trigonal CoGe$_{4}$As$_{2}$ (P-3m1, trigonal), (0001) face, non-spin-polarized; DFT-r2SCAN; work function 4.79 eV
monoclinic GeSi$_{4}$C$_{5}$ (P2$_{1}$, monoclinic), (0 0 1) face; DFT-r2SCAN; surface formation energy 2.70 J/m^2
Ga3SbO6F2 (Cmmm); G0W0 with spin-orbit coupling; calculated band gap 4.25 eV
orthorhombic La$_{2}$TiO$_{5}$ (Pnma, orthorhombic); DFT-HSE06; E$_{form}$ -3.54 eV/atom
rhombohedral PrRhS$_{3}$ (R-3, rhombohedral); DFT-r2SCAN; crystallographic density D$_{x}$ 5.12 g/cm^3; formation energy ΔE$_{cp}$ relative to the most competing phases 233 meV/atom
orthorhombic Ca$_{2}$ThB$_{6}$C$_{6}$ (Pbam, orthorhombic); DFT-PBEsol; crystallographic density D$_{x}$ 4.70 g/cm^3; formation energy ΔE$_{cp}$ relative to the most competing phases -2 meV/atom; D(E$_{F}$) 0.15 per eV per atom
monoclinic Zn$_{4}$In$_{3}$GaAs$_{4}$Te$_{4}$ (Cm, monoclinic); r²SCAN+rVV10; cell volume per atom 27.4 Å3/atom
chalcopyrite CuBS$_{2}$; DFT-HSE06; E$_{form}$ -0.46 eV/atom
tetragonal Sc$_{3}$Se$_{4}$ (I4/mmm, tetragonal); DFT-r2SCAN; crystallographic density D$_{x}$ 4.74 g/cm^3; formation energy ΔE$_{cp}$ relative to the most competing phases 55 meV/atom; cohesive energy 5.08 eV/atom; D(E$_{F}$) 0.30 per eV per atom
antiferroelectric KCN; DFT-r2SCAN; E$_{form}$ -0.38 eV/atom [experimental value: KCN (Fm-3m): formation enthalpy -112.5 kJ/mol (298 K)]
MgZn4O5 (I-4m2); DFT-HSE06; calculated band gap 2.79 eV [experimental value: Zn0.8Mg0.2O (alloy, wurtzite, P63mc): optical gap 3.75 eV (film, 300 K, nominal composition, Mg fraction 0.1725 by EDX, Tauc plot of absorption)]
orthorhombic Sr$_{3}$LaCu$_{2}$O$_{8}$ (Amm2, orthorhombic); DFT-r2SCAN; crystallographic density D$_{x}$ 5.99 g/cm^3; formation energy ΔE$_{cp}$ relative to the most competing phases 11 meV/atom; cohesive energy 5.11 eV/atom; D(E$_{F}$) 0.17 per eV per atom